Formula & Space group & Case & Theory & Result \\
\hline
B20 CrSi & - & biaxially strained by +1% in the (001) plane & PBE & electronic density of states near the Fermi level (within about 0.2 eV) 1.087 states/eV per atom \\
indium hafnium zirconium silicide In$_{2}$HfZrSi$_{2}$ & P$\bar{3}$m1 & at a pressure of 8 GPa & r²SCAN & electronic density of states near the Fermi level (within about 0.2 eV) 0.607 states/eV per atom \\
intermetallic NaAg$_{2}$ & Fd$\bar{3}$m & at a pressure of 2.5 GPa & PBE & electronic density of states near the Fermi level (within about 0.2 eV) 0.280 states/eV per atom; shear modulus (VRH average) 27.23 GPa; modulus of elasticity (Hill average) 70.95 GPa; C$_{11}$ 86.44 GPa; C$_{12}$ 46.81 GPa; C$_{44}$ 33.68 GPa \\
yttrium aluminum silicide Y$_{2}$AlSi$_{2}$ & Immm & biaxially strained by +0.75% in the (001) plane & PBE & electronic density of states near the Fermi level (within about 0.2 eV) 0.476 states/eV per atom \\
intermetallic Ru$_{3}$Ni & Pmmm & at a pressure of 7.5 GPa & rev-vdW-DF2 & electronic density of states near the Fermi level (within about 0.2 eV) 1.208 states/eV per atom; ⟨v$_{F}$⟩ 3.792 10⁵ m/s \\
TiIrNi2Si4 & Pm & - & PW91 & electronic density of states near the Fermi level (within about 0.2 eV) 0.318 states/eV per atom \\
Al2Cu & P-3m1 & +4.5% biaxial strain in the (11-20) plane, other dimensions held & PBEsol & electronic density of states near the Fermi level (within about 0.2 eV) 0.264 states/eV per atom; ⟨v$_{F}$⟩ 10.31 10⁵ m/s; strain energy E$_{s}$ 41.49 meV/atom; mean biaxial stress (tension positive) 9.266 GPa \\
Pt$_{3}$Pd$_{3}$GeSi$_{2}$ & P$\bar{6}$2m & biaxially strained by +3.6% in the (0001) plane & LAK & electronic density of states near the Fermi level (within about 0.2 eV) 0.174 states/eV per atom \\
copper selenide Cu$_{3}$Se$_{2}$ & Cmm2 & - & PBEsol & electronic density of states near the Fermi level (within about 0.2 eV) 0.833 states/eV per atom \\
intermetallic ZrNi$_{4}$Zn & F$\bar{4}$3m & - & r²SCAN & electronic density of states near the Fermi level (within about 0.2 eV) 0.585 states/eV per atom \\
Al4C2Ge & R3m & - & PBEsol & electronic density of states near the Fermi level (within about 0.2 eV) 0.263 states/eV per atom \\
α-Ge & - & - & AM05 & electronic density of states near the Fermi level (within about 0.2 eV) 0.015 states/eV per atom \\